crystal	case	method	remark	energy of the doublet relative to the quartet [kJ/mol]
gaseous RuF3	-	ωB97M-V//PBE0-D3(BJ)	-	34.8
gaseous CoO(CO)3	-	PBE0-D3(BJ)//ωB97X-D3(BJ)	the doublet is spin-contaminated, so the true gap may be twice this	6.0
gaseous RhClF5	-	PW6B95-D3(BJ)//ωB97X-D3(BJ)	the doublet is spin-contaminated, so the true gap may be twice this	16.0
gaseous RhHF5	-	PW6B95-D3(BJ)//ωB97X-D3(BJ)	the doublet is spin-contaminated, so the true gap may be twice this; a species has a lower, rearranged form	49.9
gaseous Co(acac)2	acac: acetylacetonate	PBE0-D3(BJ)	-	52.7
gaseous Co(iPr-amd)2	iPr-amd: N,N'-diisopropylacetamidinato	PBE0-D3(BJ)	-	60.4
gaseous Ir(C2H5)F5	-	PBE0-D3(BJ)//ωB97X-D3(BJ)	strong spin-orbit coupling is left out	22.9
gaseous RhCl2	-	ωB97M-V//ωB97X-D3(BJ)	the doublet is spin-contaminated, so the true gap may be twice this	49.8
gaseous Ir(CH3CH(CH3)O)F5	-	r2SCAN-D4//ωB97X-D3(BJ)	the doublet is spin-contaminated, so the true gap may be twice this; strong spin-orbit coupling is left out	40.4
gaseous Co(NHSi(NH2)3)Cp	-	PW6B95-D3(BJ)//ωB97X-D3(BJ)	a ground state's spin is unsure	2.4
gaseous IrF5I	-	PW6B95-D3(BJ)//ωB97X-D3(BJ)	the doublet is spin-contaminated, so the true gap may be twice this; strong spin-orbit coupling is left out	22.5
gaseous Mo(Me-amd)3	Me-amd: N,N'-dimethylacetamidinato	PBE0-D3(BJ)	-	58.7
gaseous Co(thd)2	thd: 2,2,6,6-tetramethyl-3,5-heptanedionato	ωB97M(2)//PBE0-D3(BJ)	-	1.3
gaseous Co(OAc)2	-	r2SCAN-D4//PBE0-D3(BJ)	-	19.3
gaseous TiEt	-	r2SCAN-D4//PBE0-D3(BJ)	a ground state's spin is unsure	44.7